DFT results

Cu(111) (clean surface), reaction RuO4 → RuO4* (between the inhibitors) at a full inhibitor layer of octylphosphonic acid (bound by OctPO3H2 → PC8H18O3* + ½ H2; 5.4 per nm²), less one molecule per cell,, 1.48 nm² surface unit cell / optB88-vdW//r2SCAN+rVV10 (remark: not checked against measurements; the inhibitors move aside, over an unknown barrier; the reference layer relaxed to a lower form; the top may be a constrained point on the way into the layer) / transition-state energy relative to the separated reactants: -0.15 eV / activation barrier relative to the adsorbed state: 0.43 eV
Mo(110) (clean surface), reaction MoO2Cl2 → MoOCl2* + O* at a full inhibitor layer of CF3C2H4SH (bound by CF3C2H4SH → C3H4SF3* + ½ H2; 5.9 per nm²), 1.54 nm² surface unit cell / optB88-vdW//r2SCAN+rVV10 (remark: not checked against measurements; the top may be a constrained point on the way into the layer) / transition-state energy relative to the separated reactants: 3.72 eV / ΔE‡ shift of the TS level by the inhibitor (inhibited − uninhibited, best site on each): 8.35 eV
a-SiO2 with an OH site density of 4.1 sites/nm², reaction Co(CO)3(NO) → Co(CO)2(NO)* + CO at a full inhibitor layer of (dimethylamino)trimethylsilane (bound by SiMe3(NMe2) + H* → SiC3H9* + C2H7N; 2.8 per nm²), 1.45 nm² surface unit cell / optB88-vdW//r2SCAN+rVV10 (remark: not checked against measurements; one patch of a glass that a learned potential made; the slab has a lower form) / transition-state energy relative to the separated reactants: 0.90 eV / activation barrier relative to the adsorbed state: 1.54 eV / ΔE‡ shift of the TS level by the inhibitor (inhibited − uninhibited, best site on each): 0.33 eV / reaction energy with the products still adsorbed, referenced to the separated reactants: 0.89 eV / ΔE_rxn (separated reactants → separated products): 1.05 eV
bare TiN(100), reaction Ru(cymene)(chd) → Ru(chd)* + cymene* (Ru(cymene)(chd) = (1,3-cyclohexadiene)(p-cymene)ruthenium) at a full inhibitor layer of bis(dimethylamino)dimethylsilane (bound by SiMe2(NMe2)2 → SiC4H12N* + C2H6N*; 1.1 per nm²), 1.78 nm² cell / rev-vdW-DF2//r2SCAN+rVV10 (remark: not checked against measurements; from a constrained structure, not a true saddle; its electronic state is in doubt) / transition-state energy relative to the separated reactants: 4.58 eV / activation barrier relative to the adsorbed state: 5.27 eV
amorphous WO3 with 4.1 OH per nm² (a model of tungsten's native oxide), reaction O-[C6H11]* + MoO2Cl2 → O-MoOCl2(O[C6H11])* at a full inhibitor layer of 3-hexyne (bound by hexyne + H* → C6H11*; 2.7 per nm²), less one molecule per cell,, 1.46 nm² cell / rev-vdW-DF2//r2SCAN+rVV10 (remark: not checked against measurements; one patch of a glass that a learned potential made) / transition-state energy relative to the separated reactants: 1.60 eV / activation barrier relative to the adsorbed state: 2.05 eV / reaction energy with the products still adsorbed, referenced to the separated reactants: -0.14 eV
a-MoO3 surface (4.1 OH nm⁻²) representing the native oxide of molybdenum, reaction O-H* + HfCl4 → O-HfCl3* + HCl at a full inhibitor layer of bis(dimethylamino)dimethylsilane (bound by SiMe2(NMe2)2 + H* → SiC4H12N* + C2H7N; 2.0 per nm²), 1.46 nm² surface unit cell / HSE06-D3(BJ)//r2SCAN+rVV10 (remark: not checked against measurements; from a constrained structure, not a true saddle; one patch of a glass that a learned potential made; the products lie above the transition state; the top may be a constrained point on the way into the layer) / transition-state energy relative to the separated reactants: -0.66 eV / ΔE‡ shift of the TS level by the inhibitor (inhibited − uninhibited, best site on each): -0.14 eV
amorphous Al2O3 with 7.2 OH per nm², reaction [C6H5FN]* + MoCl5 → Cl* + [C6H5FN]MoCl4 at a full inhibitor layer of FC6H4NH2 (bound by FC6H4NH2 + OH* → C6H5NF* + H2O; 3.6 per nm²), 1.11 nm² cell / rev-vdW-DF2//r2SCAN+rVV10 (remark: not checked against measurements; from a constrained structure, not a true saddle; one patch of a glass that a learned potential made; the constraint may raise the top; the slab has a lower form) / transition-state energy relative to the separated reactants: 0.78 eV
amorphous HfO2 with 6.7 OH per nm², reaction O-H* + Hf(NEtMe)4 → O-Hf(NEtMe)3* + HNEtMe (Hf(NEtMe)4 = tetrakis(ethylmethylamido)hafnium) at a full inhibitor layer of (dimethylamino)trimethylsilane (bound by SiMe3(NMe2) + H* → SiC3H9* + C2H7N; 2.5 per nm²), less one molecule per cell,, 1.19 nm² cell / rev-vdW-DF2//r2SCAN+rVV10 (remark: not checked against measurements; one patch of a glass that a learned potential made; the top may be a constrained point on the way into the layer) / transition-state energy relative to the separated reactants: -0.18 eV
Ir(111) (clean surface), reaction Ru(EtCp)2 → Ru(EtCp)* + EtCp* (Ru(EtCp)2 = bis(ethylcyclopentadienyl)ruthenium), 1.02 nm² surface unit cell / rev-vdW-DF2//r2SCAN+rVV10 (remark: r2SCAN+rVV10 missed its lab check on barriers; a higher saddle may lie on the way; crowded by its periodic images) / transition-state energy relative to the separated reactants: -1.91 eV
wz-CoO(0001) with 5.7 bridging OH nm⁻², as a model of the native oxide on cobalt, reaction Mo(C6H6)2 → C12H11Mo* + H* (by C-H scission), 1.40 nm² surface unit cell / r2SCAN+rVV10 (remark: this method missed its lab check on barriers; a lower path may exist; a structure isn't fully relaxed) / transition-state energy relative to the separated reactants: 1.04 eV
Ru(0001) (clean surface), reaction HfCp(NMe2)3 → Hf(C5H5)(NMe2)2* + NMe2* (HfCp(NMe2)3 = (cyclopentadienyl)tris(dimethylamido)hafnium) at a full inhibitor layer of benzenethiol (bound by PhSH → C6H5S* + ½ H2; 1.9 per nm²), 1.57 nm² surface unit cell / optB88-vdW//r2SCAN+rVV10 (remark: not checked against measurements; the inhibitors move aside, over an unknown barrier) / transition-state energy relative to the separated reactants: 1.18 eV / activation barrier relative to the adsorbed state: 2.21 eV / ΔE‡ shift of the TS level by the inhibitor (inhibited − uninhibited, best site on each): 2.89 eV / reaction energy with the products still adsorbed, referenced to the separated reactants: 0.06 eV
W(110) with a (2×1) overlayer of 0.5 ML O in threefold hollow sites, reaction Ru(tmm)(CO)3 → Ru(tmm)(CO)2* + CO* (Ru(tmm)(CO)3 = tricarbonyl(trimethylenemethane)ruthenium) at a full inhibitor layer of aniline (bound by aniline → C6H6N* + ½ H2; 3.5 per nm²), 1.70 nm² surface unit cell / rev-vdW-DF2//r2SCAN+rVV10 (remark: not checked against measurements; from a constrained structure, not a true saddle) / transition-state energy relative to the separated reactants: 3.66 eV / activation barrier relative to the adsorbed state: 4.03 eV / ΔE‡ shift of the TS level by the inhibitor (inhibited − uninhibited, best site on each): 4.22 eV